Compound & Symmetry & Case & Method & IP [eV] \\
\hline
Ga₂SnTe(110) slab & I-42d, #122 & 10.9-Å-thick slab & HSE06 & 4.74 \\
ordered ZnS₀.₈Se₀.₂(100) slab & I-4m2, #119 & 5.7-Å-thick slab & r2SCAN & 6.05 \\
Mg₃S₂Se(010) slab & Cc, #9 & 12.2-Å-thick slab & HSE06 & 6.96 \\
CaAl₂Te₄(100) slab & I422, #97 & 8.0-Å-thick slab & PBEsol & 5.70 \\
CdSnZnO₃(010) slab & P2₁/m, #11 & 6.6-Å-thick slab & TM & 5.00 \\
Cd5S3Te2 & Imm2 & (100) surface, 8.6 Å film & HISS & 6.55 \\
Ge₃S₂I₂ & C2/m, #12 & freestanding sheet, thickness 1 layer & LDA & 5.46 \\
Ba₂CaS₃(100) slab & Immm, #71 & 8.6-Å-thick slab & r2SCAN & 4.14 \\